Simulation summary

Compound; Symmetry; System; Functional; Result
monoclinic SiPN₃; No. 9; at T = 600 K; DFT (r2SCAN); "phononic part of the thermal conductivity 38 W m-1 K-1; kL (no isotope scattering) 38 W m-1 K-1; κL at 100 nm grain size 18 W m-1 K-1; lattice contribution to the thermal diffusivity 13 mm²/s; constant-volume heat capacity 2.98 MJ/(m³ K); heat-capacity-weighted phonon–phonon linewidth in per cent of frequency 0.89"
rhombohedral SmSI; No. 166; at T = 300 K; r2SCAN+rVV10; "lattice thermal conductivity κL in the a direction 2.9 W m-1 K-1; lattice thermal conductivity along the b axis 2.9 W m-1 K-1; lattice thermal conductivity κl in the c direction 0.74 W m-1 K-1"
YS2; C2/m; at 300 K; DFT (r2SCAN); "phononic part of the thermal conductivity 8.2 W m-1 K-1; kL (no isotope scattering) 8.2 W m-1 K-1; κL at 100 nm grain size 5.3 W m-1 K-1; lattice contribution to the thermal diffusivity 5.0 mm²/s; constant-volume heat capacity 1.63 MJ/(m³ K); heat-capacity-weighted phonon–phonon linewidth in per cent of frequency 1.3"
rhombohedral MnTi₂GeO₆; No. 146; at T = 300 K; r2SCAN+U; "phononic part of the thermal conductivity 2.0 W m-1 K-1; kL (no isotope scattering) 2.0 W m-1 K-1; κL at 100 nm grain size 1.8 W m-1 K-1; lattice contribution to the thermal diffusivity 0.70 mm²/s; constant-volume heat capacity 2.81 MJ/(m³ K); heat-capacity-weighted phonon–phonon linewidth in per cent of frequency 7.7"
trigonal BaNbVO₆; No. 143; at T = 300 K; DFT (r2SCAN); "lattice thermal conductivity κL in the a direction 3.2 W m-1 K-1; lattice thermal conductivity along the b axis 3.2 W m-1 K-1; lattice thermal conductivity κl in the c direction 1.8 W m-1 K-1"
triclinic CaFeP₂O₇; No. 2; at T = 300 K; r2SCAN+U; "phononic part of the thermal conductivity 1.6 W m-1 K-1; kL (no isotope scattering) 1.6 W m-1 K-1; κL at 100 nm grain size 1.5 W m-1 K-1; lattice contribution to the thermal diffusivity 0.68 mm²/s; constant-volume heat capacity 2.38 MJ/(m³ K); heat-capacity-weighted phonon–phonon linewidth in per cent of frequency 4.6"
CaFeOSe; Cmc21; at 300 K; DFT (r2SCAN); "lattice thermal conductivity κL in the a direction 4.9 W m-1 K-1; lattice thermal conductivity along the b axis 4.0 W m-1 K-1; lattice thermal conductivity κl in the c direction 5.0 W m-1 K-1"
triclinic MgNiP₂O₇; No. 2; at T = 300 K; r2SCAN+U; "phononic part of the thermal conductivity 5.8 W m-1 K-1; kL (no isotope scattering) 5.9 W m-1 K-1; κL at 100 nm grain size 4.1 W m-1 K-1; lattice contribution to the thermal diffusivity 2.4 mm²/s; constant-volume heat capacity 2.48 MJ/(m³ K); heat-capacity-weighted phonon–phonon linewidth in per cent of frequency 1.8"